Task: estimate the binary-encounter-Bethe (BEB) theory on Hartree-Fock orbitals with an ωB97M-V threshold result for gaseous BMe2(NSi2H6) (name: (disilylamino)dimethylborane) (remark: not checked against measurements).
Answer: k_ion (Maxwellian electrons, kBT = 2 eV) 2.7e-16 m³/s, k_ion (Maxwellian electrons, kBT = 3 eV) 2.7e-15 m³/s, k_ion (Maxwellian electrons, kBT = 5 eV) 2e-14 m³/s and k_ion (Maxwellian electrons, kBT = 10 eV) 1.2e-13 m³/s

Q: What does binary-encounter-Bethe (BEB) theory on Hartree-Fock orbitals with an ωB97M-V threshold give for gaseous N2H (name: diazenyl radical) (remark: not checked against measurements)?
A: The k_ion (Maxwellian electrons, kBT = 2 eV) is 6.9e-17 m³/s, the k_ion (Maxwellian electrons, kBT = 3 eV) is 5.2e-16 m³/s, the k_ion (Maxwellian electrons, kBT = 5 eV) is 3.4e-15 m³/s and the k_ion (Maxwellian electrons, kBT = 10 eV) is 1.9e-14 m³/s.

Q: What does binary-encounter-Bethe (BEB) theory on Hartree-Fock orbitals with an ωB97M-V threshold give for gaseous MoCp2 (name: bis(cyclopentadienyl)molybdenum) (remark: not checked against measurements; Hartree-Fock's electronic state may differ from DFT's)?
A: The k_ion (Maxwellian electrons, kBT = 2 eV) is 2e-15 m³/s, the k_ion (Maxwellian electrons, kBT = 3 eV) is 1.1e-14 m³/s, the k_ion (Maxwellian electrons, kBT = 5 eV) is 5e-14 m³/s and the k_ion (Maxwellian electrons, kBT = 10 eV) is 2.2e-13 m³/s.

Q: What does binary-encounter-Bethe (BEB) theory on Hartree-Fock orbitals with an ωB97M-V threshold give for gaseous AsOI2 (name: diiodooxoarsenic) (remark: not checked against measurements)?
A: The k_ion (Maxwellian electrons, kBT = 2 eV) is 5.7e-16 m³/s, the k_ion (Maxwellian electrons, kBT = 3 eV) is 4.4e-15 m³/s, the k_ion (Maxwellian electrons, kBT = 5 eV) is 2.6e-14 m³/s and the k_ion (Maxwellian electrons, kBT = 10 eV) is 1.2e-13 m³/s.

Task: estimate the binary-encounter-Bethe (BEB) theory on Hartree-Fock orbitals with an ωB97M-V threshold result for gaseous YMe2 (name: dimethylyttrium) (remark: not checked against measurements; Hartree-Fock's electronic state may differ from DFT's).
Answer: k_ion (Maxwellian electrons, kBT = 2 eV) 2.4e-15 m³/s, k_ion (Maxwellian electrons, kBT = 3 eV) 9.4e-15 m³/s, k_ion (Maxwellian electrons, kBT = 5 eV) 3.5e-14 m³/s and k_ion (Maxwellian electrons, kBT = 10 eV) 1.2e-13 m³/s

Q: What does binary-encounter-Bethe (BEB) theory on Hartree-Fock orbitals with an ωB97M-V threshold give for gaseous TeO2F (name: fluorodioxotellurium) (remark: not checked against measurements)?
A: The k_ion (Maxwellian electrons, kBT = 2 eV) is 5.3e-17 m³/s, the k_ion (Maxwellian electrons, kBT = 3 eV) is 6.1e-16 m³/s, the k_ion (Maxwellian electrons, kBT = 5 eV) is 5.3e-15 m³/s and the k_ion (Maxwellian electrons, kBT = 10 eV) is 3.5e-14 m³/s.

Q: What does binary-encounter-Bethe (BEB) theory on Hartree-Fock orbitals with an ωB97M-V threshold give for gaseous SF5Br (name: bromopentafluorosulfur) (remark: not checked against measurements)?
A: The k_ion (Maxwellian electrons, kBT = 2 eV) is 1e-16 m³/s, the k_ion (Maxwellian electrons, kBT = 3 eV) is 1e-15 m³/s, the k_ion (Maxwellian electrons, kBT = 5 eV) is 7.9e-15 m³/s and the k_ion (Maxwellian electrons, kBT = 10 eV) is 5e-14 m³/s.

Q: What does binary-encounter-Bethe (BEB) theory on Hartree-Fock orbitals with an ωB97M-V threshold give for gaseous SbI3 (name: antimony triiodide) (remark: not checked against measurements)?
A: The k_ion (Maxwellian electrons, kBT = 2 eV) is 1.1e-15 m³/s, the k_ion (Maxwellian electrons, kBT = 3 eV) is 7.8e-15 m³/s, the k_ion (Maxwellian electrons, kBT = 5 eV) is 4.3e-14 m³/s and the k_ion (Maxwellian electrons, kBT = 10 eV) is 1.8e-13 m³/s.

Task: estimate the binary-encounter-Bethe (BEB) theory on Hartree-Fock orbitals with an ωB97M-V threshold result for gaseous RuH(CO)4 (name: tetracarbonylhydridoruthenium) (remark: not checked against measurements; Hartree-Fock's electronic state may differ from DFT's).
Answer: k_ion (Maxwellian electrons, kBT = 2 eV) 3.5e-16 m³/s, k_ion (Maxwellian electrons, kBT = 3 eV) 2.3e-15 m³/s, k_ion (Maxwellian electrons, kBT = 5 eV) 1.5e-14 m³/s and k_ion (Maxwellian electrons, kBT = 10 eV) 8.3e-14 m³/s

Q: What does binary-encounter-Bethe (BEB) theory on Hartree-Fock orbitals with an ωB97M-V threshold give for gaseous SnMe3(OMe) (name: methoxotrimethyltin) (remark: not checked against measurements)?
A: The k_ion (Maxwellian electrons, kBT = 2 eV) is 3.7e-16 m³/s, the k_ion (Maxwellian electrons, kBT = 3 eV) is 3e-15 m³/s, the k_ion (Maxwellian electrons, kBT = 5 eV) is 2.1e-14 m³/s and the k_ion (Maxwellian electrons, kBT = 10 eV) is 1.1e-13 m³/s.

Q: What does binary-encounter-Bethe (BEB) theory on Hartree-Fock orbitals with an ωB97M-V threshold give for gaseous OsO2 (name: osmium dioxide) (remark: not checked against measurements; Hartree-Fock's electronic state may differ from DFT's)?
A: The k_ion (Maxwellian electrons, kBT = 2 eV) is 8.8e-17 m³/s, the k_ion (Maxwellian electrons, kBT = 3 eV) is 8.8e-16 m³/s, the k_ion (Maxwellian electrons, kBT = 5 eV) is 6.8e-15 m³/s and the k_ion (Maxwellian electrons, kBT = 10 eV) is 4e-14 m³/s.

Q: What does binary-encounter-Bethe (BEB) theory on Hartree-Fock orbitals with an ωB97M-V threshold give for gaseous Fe(CO)4(PH3) (name: tetracarbonyl(phosphine)iron) (remark: not checked against measurements; its ionization threshold is unsure; Hartree-Fock's electronic state may differ from DFT's)?
A: The k_ion (Maxwellian electrons, kBT = 2 eV) is 5e-16 m³/s, the k_ion (Maxwellian electrons, kBT = 3 eV) is 3e-15 m³/s, the k_ion (Maxwellian electrons, kBT = 5 eV) is 1.7e-14 m³/s and the k_ion (Maxwellian electrons, kBT = 10 eV) is 9.6e-14 m³/s.